First-principles data

[DFT (PBEsol)] FeCo5Zn2 [I4/mmm], (100) facet, d_slab = 9.8 Å: mean distance to the nearest neighbour = 2.368 Å, distance between the film's outermost nuclei = 8.225 Å, shortest distance between two atoms = 2.293 Å
[MACE-MPA-0 (machine-learned potential)] LaFeCoAsN [Cmc21]: shear modulus (Hill average) = 57.98 GPa, Young's modulus (Hill average) = 148.4 GPa, highest zone-centre vibration of the computed cell = 501.1 cm⁻¹, energy of mixing from LaCo2AsN and LaFe2AsN in the Cmcm structure = 4.056 meV/atom, Poisson's ratio (Hill average) = 0.280, longitudinal speed of sound in a polycrystal = 4.865 km/s
[hybrid DFT (HSE06)] Ti3Nb3Ir2 [Pmm2], neutral Ti vacancy (site 2 of 2), 32-atom cell, from the pure elements (remark: doubtful: it includes the strain energy of another functional's geometry): defect formation energy = 3.2 eV
[MACE-MPA-0 (machine-learned potential)] Sc2Cu2Bi [P4/mbm]: elastic constant C44 = 38.29 GPa, Poisson's ratio (Hill average) = 0.317, longitudinal speed of sound in a polycrystal = 3.988 km/s, transverse speed of sound in a polycrystal = 2.063 km/s, elastic Debye temperature = 256.8 K